DFT results

Compound & Symmetry & System & Theory & Remark & Result \\
\hline
rhombohedral DyOF & - & N substitutional on O & r2SCAN with HSE06 band edges & further charges may be stable & no. of unpaired e⁻ (charge +3) 2; no. of unpaired e⁻ (charge +2) 1; no. of unpaired e⁻ (charge 0) 1; no. of unpaired e⁻ (charge -1) 0.00 \\
chalcopyrite CuBSe$_2$ & - & Cu vacancy & r2SCAN with HSE06 band edges & - & acceptor ionization energy (0/1−) 0.07 eV; trap depth E$_c$ − E$_t$ (0/1−) 2.33 eV \\
Al2GeO4F2 & Pnma & S on F's site & r2SCAN with HSE06 band edges & further charges may be stable & spectral width of the emission at room temperature (h⁺ capture, initial q = -1) 0.67 eV \\
Pr$_2$O$_2$Te & I4/mmm & Mg substitutional on Pr, defect formation energy minimized over growth conditions & r2SCAN with HSE06 band edges & further charges may be stable & formation energy in the 0 charge state with the Fermi level at the valence band maximum 1.74 eV; formation energy in the -1 charge state with the Fermi level at the valence band maximum 1.93 eV \\
Li$_2$Mg$_2$(SO$_4$)$_3$ & Pbcn & Li on the Mg site & HSE06 & further charges may be stable & acceptor ionization energy (0/1−) 0.77 eV; trap depth E$_c$ − E$_t$ (0/1−) 7.00 eV \\
rubidium terbium scandium telluride Rb$_2$TbScTe$_4$ & P2/m & Sc vacancy & r2SCAN+rVV10 with HSE06 band edges & further charges may be stable & emission FWHM at room temperature for electron capture in charge state -2 0.28 eV \\
Mg2ZnSeS2 & Cmc21 & S vacancy, in the growth that favours it most & r2SCAN with HSE06 band edges & - & formation energy in the +2 charge state with the Fermi level at the valence band maximum -1.48 eV; formation energy in the +1 charge state with the Fermi level at the valence band maximum 0.62 eV; formation energy in the 0 charge state with the Fermi level at the valence band maximum 2.32 eV; formation energy in the -1 charge state with the Fermi level at the valence band maximum 6.01 eV; formation energy in the -2 charge state with the Fermi level at the valence band maximum 10.20 eV \\
neodymium nickel oxide Nd$_4$Ni$_3$O$_8$ & I4/mmm & (101) facet, outermost layer NiO, subsurface O, from the bulk band edges & r2SCAN+U & 4f levels left out & ionization potential 4.32 eV \\
Heusler Pd$_2$ZrIn & - & (111) facet, outermost layer half a layer of In, subsurface Pd & r2SCAN & - & directionally averaged tensile surface stress 1.7 N/m \\
strontium indium phosphide Sr$_3$In$_2$P$_4$ & Pnnm & native P interstitial & r2SCAN+rVV10 with HSE06 band edges & - & no. of unpaired e⁻ (charge +1) 0.00; no. of unpaired e⁻ (charge 0) 1; no. of unpaired e⁻ (charge -1) 0.00 \\
Ba$_2$CaC$_6$O$_6$N$_6$ & R-3 & K substitutional on Ba, at the chemical potentials of the host's decomposition phases & r2SCAN with HSE06 band edges & further charges may be stable & defect formation energy E^f for a mid-gap Fermi level 0.84 eV \\
Bi$_2$Fe$_2$Al$_2$O$_9$ & Pbam & configurationally random alloy & r2SCAN+U & - & ΔH$_f$ -2.16 eV atom⁻¹ \\
Sc$_{0.1}$In$_{0.9}$NbO$_4$ & P2/c & configurationally random alloy & r2SCAN & - & atomic volume 12.1 A^3/atom \\
Ba2Sc2(B2O5)(BO3)2 & C2/c & Ba on Sc's site, site 4a at 0 0 0 & r2SCAN with HSE06 band edges & further charges may be stable & zero-phonon energy for electron capture at a centre of charge 0 4.12 eV; reorganization energy for electron capture by the q = 0 defect 1.24 eV; average phonon energy for electron capture in charge state 0 84 meV; classical energy barrier to non-radiative electron capture by the defect in charge state 0 1.68 eV; emission peak energy for radiative electron capture in charge state 0 2.88 eV; emission FWHM at room temperature for electron capture in charge state 0 0.79 eV \\
praseodymium yttrium sulfide PrY$_3$S$_6$ & P2$_1$/m & (100) facet, outermost layer S, subsurface Y and S, from the bulk band edges & HSE06 & 4f levels left out & ionization potential 5.75 eV \\
barium hafnium nitride BaHfN$_2$ & P4/nmm & Hf vacancy & HSE06 & - & trap level E$_t$ − E$_v$ (2+/1+) 0.73 eV; trap depth E$_c$ − E$_t$ (2+/1+) 1.56 eV; trap level E$_t$ − E$_v$ (1+/0) 1.02 eV; donor ionization energy (1+/0) 1.27 eV; acceptor ionization energy (0/1−) 1.08 eV; trap depth E$_c$ − E$_t$ (0/1−) 1.20 eV \\